compound & space group & functional & result \\
\hline
Sc7Hf2 & P-31m & r²SCAN & 3d-projected electron count per Sc site in the occupied bands 1.8; Sc 3d-band center vs. E_F (occupied states) -0.96 eV; 5d-projected electron count per Hf site in the occupied bands 3.2; Hf 5d-band center vs. E_F (occupied states) -1.12 eV \\
PuNI & P4/nmm & r2SCAN+rVV10 & 6d-projected electron count per Pu site in the occupied bands 1.6; DOS-weighted average of E − E_VBM over occupied Pu 6d states -3.61 eV; 5f-projected electron count per Pu site in the occupied bands 5.0; DOS-weighted average of E − E_VBM over occupied Pu 5f states -1.69 eV; 2p-projected electron count per N site in the occupied bands 3.7; DOS-weighted average of E − E_VBM over occupied N 2p states -3.14 eV \\
Pu2N2F7 & Cmmm & r2SCAN+rVV10 & 2p-projected electron count per F site in the occupied bands 5.5; DOS-weighted average of E − E_VBM over occupied F 2p states -5.30 eV \\
Rb6CrF12 & P-1 & r²SCAN & 4p-projected electron count per Rb site in the occupied bands 6.0; DOS-weighted average of E − E_VBM over occupied Rb 4p states -7.89 eV; 3d-projected electron count per Cr site in the occupied bands 3.7; DOS-weighted average of E − E_VBM over occupied Cr 3d states -3.22 eV; 2p-projected electron count per F site in the occupied bands 5.6; DOS-weighted average of E − E_VBM over occupied F 2p states -2.43 eV \\
UNiSi & Pnma & r²SCAN & 3p-projected electron count per Si site in the occupied bands 2.7; Si 3p-band center vs. E_F (occupied states) -3.13 eV \\
HoVO3 & P21/c & r2SCAN+U & 5d-projected electron count per Ho site in the occupied bands 1.2; DOS-weighted average of E − E_VBM over occupied Ho 5d states -4.79 eV; 3d-projected electron count per V site in the occupied bands 3.1; DOS-weighted average of E − E_VBM over occupied V 3d states -2.47 eV; 2p-projected electron count per O site in the occupied bands 5.0; DOS-weighted average of E − E_VBM over occupied O 2p states -4.23 eV \\
BaSm2FeS5 & I4/mcm & r²SCAN & 5p-projected electron count per Ba site in the occupied bands 6.0; DOS-weighted average of E − E_VBM over occupied Ba 5p states -13.29 eV; 5d-projected electron count per Sm site in the occupied bands 1.9; 3d-projected electron count per Fe site in the occupied bands 6.4; DOS-weighted average of E − E_VBM over occupied Fe 3d states -3.46 eV; 3p-projected electron count per S site in the occupied bands 4.9 \\
DyVO3 & P21/c & r2SCAN+U & 5d-projected electron count per Dy site in the occupied bands 1.2; DOS-weighted average of E − E_VBM over occupied Dy 5d states -4.76 eV; 3d-projected electron count per V site in the occupied bands 3.1; DOS-weighted average of E − E_VBM over occupied V 3d states -2.46 eV; 2p-projected electron count per O site in the occupied bands 5.0; DOS-weighted average of E − E_VBM over occupied O 2p states -4.20 eV \\
Ba6Ge2N & P21/c & r²SCAN & 5p-projected electron count per Ba site in the occupied bands 6.0; DOS-weighted average of E − E_VBM over occupied Ba 5p states -13.74 eV; 4s-projected electron count per Ge site in the occupied bands 1.8; DOS-weighted average of E − E_VBM over occupied Ge 4s states -6.85 eV; 4p-projected electron count per Ge site in the occupied bands 4.2; DOS-weighted average of E − E_VBM over occupied Ge 4p states -0.62 eV \\
La2RuC & Immm & r2SCAN+rVV10 & 5d-projected electron count per La site in the occupied bands 2.0; La 5d-band center vs. E_F (occupied states) -1.83 eV; 4f-projected electron count per La site in the occupied bands 0.2; La 4f-band center vs. E_F (occupied states) -1.78 eV; 4d-projected electron count per Ru site in the occupied bands 7.1; Ru 4d-band center vs. E_F (occupied states) -2.30 eV \\
Rb3BiF7 & Cm & r²SCAN & 2p-projected electron count per F site in the occupied bands 5.7; DOS-weighted average of E − E_VBM over occupied F 2p states -2.91 eV \\
Tl2VCl6 & I4/mmm & r2SCAN+U+rVV10 & 6s-projected electron count per Tl site in the occupied bands 2.0; DOS-weighted average of E − E_VBM over occupied Tl 6s states -2.99 eV; 6p-projected electron count per Tl site in the occupied bands 0.7; 3d-projected electron count per V site in the occupied bands 3.3; DOS-weighted average of E − E_VBM over occupied V 3d states -2.77 eV; 3p-projected electron count per Cl site in the occupied bands 5.4 \\
Y2ScAl & P4mm & r²SCAN & 4d-projected electron count per Y site in the occupied bands 2.1; Y 4d-band center vs. E_F (occupied states) -1.17 eV; 3d-projected electron count per Sc site in the occupied bands 1.8; Sc 3d-band center vs. E_F (occupied states) -1.24 eV; 3p-projected electron count per Al site in the occupied bands 2.4; Al 3p-band center vs. E_F (occupied states) -2.10 eV \\
Zr5TiNi6 & C2/m & r²SCAN & 4d-projected electron count per Zr site in the occupied bands 3.1; Zr 4d-band center vs. E_F (occupied states) -2.36 eV; 3d-projected electron count per Ti site in the occupied bands 3.0; Ti 3d-band center vs. E_F (occupied states) -2.53 eV; 3d-projected electron count per Ni site in the occupied bands 8.8; Ni 3d-band center vs. E_F (occupied states) -2.54 eV \\
Sr5TaN4F2 & Amm2 & r²SCAN & 5d-projected electron count per Ta site in the occupied bands 2.9; DOS-weighted average of E − E_VBM over occupied Ta 5d states -3.95 eV; 2p-projected electron count per N site in the occupied bands 4.6; DOS-weighted average of E − E_VBM over occupied N 2p states -3.05 eV; 2p-projected electron count per F site in the occupied bands 5.8; DOS-weighted average of E − E_VBM over occupied F 2p states -7.65 eV \\
CeGa6 & P4/nbm & r²SCAN & 4p-projected electron count per Ga site in the occupied bands 2.0; Ga 4p-band center vs. E_F (occupied states) -3.63 eV \\
CeAc2CuS5 & Cmc21 & r²SCAN & 5d-projected electron count per Ce site in the occupied bands 1.8; 4f-projected electron count per Ce site in the occupied bands 1.2; Ce 4f-band center vs. E_F (occupied states) -0.31 eV; 3d-projected electron count per Cu site in the occupied bands 9.7; Cu 3d-band center vs. E_F (occupied states) -2.34 eV; 6d-projected electron count per Ac site in the occupied bands 1.8 \\
TcSCl3 & P-1 & r2SCAN+rVV10 & 4d-projected electron count per Tc site in the occupied bands 5.4; DOS-weighted average of E − E_VBM over occupied Tc 4d states -3.23 eV; 3p-projected electron count per S site in the occupied bands 4.1; DOS-weighted average of E − E_VBM over occupied S 3p states -3.55 eV; 3p-projected electron count per Cl site in the occupied bands 5.3; DOS-weighted average of E − E_VBM over occupied Cl 3p states -3.46 eV \\
FeB-type LaSi & - & r²SCAN & 5d-projected electron count per La site in the occupied bands 2.2; La 5d-band center vs. E_F (occupied states) -1.96 eV; 4f-projected electron count per La site in the occupied bands 0.1; La 4f-band center vs. E_F (occupied states) -1.63 eV; 3p-projected electron count per Si site in the occupied bands 2.8; Si 3p-band center vs. E_F (occupied states) -2.71 eV \\
Na6OsO6(O2) & P-1 & r²SCAN & 5d-projected electron count per Os site in the occupied bands 4.7; DOS-weighted average of E − E_VBM over occupied Os 5d states -6.71 eV; 2p-projected electron count per O site in the occupied bands 4.9; DOS-weighted average of E − E_VBM over occupied O 2p states -3.26 eV \\
Ba2NiGa & R3m & r2SCAN+rVV10 & 4p-projected electron count per Ga site in the occupied bands 2.9; Ga 4p-band center vs. E_F (occupied states) -1.81 eV \\
LiPu2N3 & Immm & r²SCAN & 6d-projected electron count per Pu site in the occupied bands 1.7; DOS-weighted average of E − E_VBM over occupied Pu 6d states -3.08 eV; 5f-projected electron count per Pu site in the occupied bands 4.9; DOS-weighted average of E − E_VBM over occupied Pu 5f states -1.22 eV; 2p-projected electron count per N site in the occupied bands 3.8; DOS-weighted average of E − E_VBM over occupied N 2p states -2.69 eV \\
CsEu2F7 & C2/m & r²SCAN & 5p-projected electron count per Cs site in the occupied bands 5.9; DOS-weighted average of E − E_VBM over occupied Cs 5p states -5.56 eV; 5d-projected electron count per Eu site in the occupied bands 0.9; DOS-weighted average of E − E_VBM over occupied Eu 5d states -3.34 eV; 4f-projected electron count per Eu site in the occupied bands 6.1; DOS-weighted average of E − E_VBM over occupied Eu 4f states -0.71 eV \\
YbPO4 & I41/amd & r²SCAN & 2p-projected electron count per O site in the occupied bands 5.0; DOS-weighted average of E − E_VBM over occupied O 2p states -2.85 eV \\